Calculated properties

HfZrSe4 (P21/m) by PBE+D3(BJ) (remark: doubtful: the gap is so narrow that the bands may be crossed or inverted) => computed minimum direct band gap 0.325 eV
orthorhombic Hg2 Pb1 S4 Sn1 (Cmmm, orthorhombic) by SevenNet-0 (machine-learned potential) => mean atomic volume 23.8 A^3/atom
monoclinic As1 B1 Ca1(010) surface (C2/m, monoclinic), slab thickness = 5.3 Å by r²SCAN (remark: doubtful) => DOS near EF (about ±0.2 eV) 0.339 states/eV per atom
AlN (F-43m), Sc substituting for Al, 1 in 27 by r²SCAN => lattice parameter along the a axis 4.389 Å, doped-site bond distance d_avg, averaged over the 4 nearest neighbours 2.036 Å, relative change in mean atomic volume 1.334 %
Fe2CoNi (P4/mmm) by GGA-PBE (remark: without LO-TO splitting) => maximum zone-center phonon frequency (no LO-TO splitting) 249 1/cm
Zn4SeS2Te (Amm2) by Stillinger-Weber (force field) => shear modulus (VRH average) 35.33 GPa, Young's modulus E in the Hill approximation 93.16 GPa, max. Γ phonon freq. (computed cell) 429.2 1/cm, E_mix (ref. Zn4Se3Te and Zn4S3Te, both Amm2) -2.522 meV atom⁻¹, polycrystalline Poisson's ratio ν (Hill average) 0.319, polycrystalline P-wave velocity 5.246 km/s
NiS2 (Pnma), (001) surface, 5.5 Å film by GGA-PBE => average nearest-neighbor distance ⟨dNN⟩ 2.164 Å, film thickness measured between the outermost atomic centers 4.751 Å, minimum nearest-neighbour distance 2.102 Å
orthorhombic ordered Mo0.5W0.5Si2(100) surface (Cmmm, orthorhombic), slab thickness = 9.0 Å by GGA-PBEsol => average nearest-neighbor distance ⟨dNN⟩ 2.530 Å, film thickness measured between the outermost atomic centers 6.833 Å, minimum nearest-neighbour distance 2.501 Å